Computed values

We ran HSE06 on In incorporated on the Sn sublattice neighboring Al incorporated on the Sn sublattice in cassiterite (SnO2) (charge -1, spin 1/2, about Cs symmetry, nucleus: Sn with 6 O at 2.05 to 2.07 Å, 4.83 Å from the atom with the most spin) (remark: the isotropic part lacks core polarization) and found that its principal ¹¹⁹Sn hyperfine value (smallest in size) is 11.3 MHz, its principal ¹¹⁹Sn hyperfine value (middle in size) is 11.3 MHz and its principal ¹¹⁹Sn hyperfine value (largest in size) is 12.5 MHz.